Calculated properties

| formula | space group | case | theory | remark | result |
|---|---|---|---|---|---|
| a-InGaZnO (In:Ga:Zn = 10:1:1) with one O atom replaced by F | - | at an O site originally bonded to In at 2.15 Å, In at 2.15 Å, In at 2.21 Å, In at 2.21 Å | HSE06 | a learned potential made the glass; not checked against measurements; one site in one model | Fermi level, counted upwards from the conduction band minimum, at which the ion takes two electrons and parts into a neutral O vacancy and a distant ion (charge +1) 0.79 eV |
| a-Ga-Zn-O (cation ratio Ga:Zn = 2:1) | - | O atom (bonded to 3 Ga at 1.86 to 1.89 Å), defect-free, quenched sample 7 | LAK on r2SCAN geometries | such values missed their lab check; a learned potential made the glass | quadrupole coupling C_Q of ¹⁷O 5.42 MHz |
| ordered PbZr$_{0.5}$Ti$_{0.5}$O$_3$ | No. 160 | Re atom occupying a Zr lattice site (ReZr), in the growth that favours it most, with chemical potentials relative to the elements of 0 eV for Re and -6.29 eV for Zr | r2SCAN with HSE06 band edges | not checked against measurements | formation energy with Fermi level at valence band top (charge +3) -5.99 eV; formation energy with Fermi level at valence band top (charge +2) -4.08 eV; formation energy with Fermi level at valence band top (charge +1) -1.98 eV; formation energy with Fermi level at valence band top (charge 0) 0.20 eV; formation energy with Fermi level at valence band top (charge -1) 3.42 eV; formation energy with Fermi level at valence band top (charge -2) 6.67 eV |
| (0001)-oriented wurtzite Zn$_{0.67}$Mg$_{0.33}$O between short-circuited carbon-terminated TaC(111) electrodes | - | 8 cation planes thick, ordered alloy with zigzag chains of the rarer cation, rock-salt TaC strained to fit the film, abrupt single-domain model | PBEsol with a finer k-mesh on r2SCAN+rVV10 geometries | the same calculation in r2SCAN+rVV10 missed its lab check; a band edge is near the Fermi level in r2SCAN+rVV10, so carriers may spill into the film; includes any change in the interface's bonding | change in the electron barrier on polarization switching (pointing away from the electrode minus toward it) -1.60 eV |
| bare cubic TaN(100), distorted | - | Cl atom (bonded to W, and to Ta of the surface; Cl-W 2.43 Å, Cl-surface Ta 2.41 Å; one of 2 alike) of intact adsorbed WCl5, coverage 0.65 per nm² | r2SCAN+rVV10 | the thin slab distorts; the surface is metastable, as it has a lower form | height above the adsorbate-free surface's top heavy atom 1.9 Å |
| h-BN | P63/mmc | C on N's site, net spin 1 μB at charge 0 and 0 μB at charge -1 | HISS + one-dimensional multiphonon theory with HSE06 coupling | other routes probably dominate; such values missed their lab check badly, and real capture can be far faster | direct multiphonon capture cross-section at 300 K (hole capture at charge -1) 2.5e-22 cm² |
| AlN(10-10) with NH$_2$ and H coadsorbed on all surface Al and N sites, respectively (one per site) | - | reaction N-AlMeCl* + NH2 → N-AlCl(NH2)* + Me (ligand's substitution by a radical; following N-H* + AlMe2Cl → N-AlMeCl* + CH4; the grafted Al is bonded to one N and one NH2 of the surface), 0.93 nm² cell | transition-state theory on HSE06-D3(BJ)//r2SCAN+rVV10 | not checked against measurements | log10 of the rate constant of crossing the barrier in s⁻¹ (from the adsorbed state, 300 °C) 1.1; log10 of the rate constant of crossing the barrier in s⁻¹ (from the adsorbed state, 400 °C) 2.4 |
| surface reaction CH$_3$CH$_2$OH* → CH$_3$CH$_2$O* + H* on the (110) face of molybdenum with 1.1 preadsorbed C6H5CH3 per nm² | - | 1.75 nm² cell | harmonic transition-state theory on r2SCAN+rVV10//rev-vdW-DF2 | the same calculation in rev-vdW-DF2 missed its lab check on clean surfaces' barriers; any barrier to entering the layer is left out | log10 of the reaction probability per collision from the gas (300 °C, if the layer doesn't block it) 0.0 |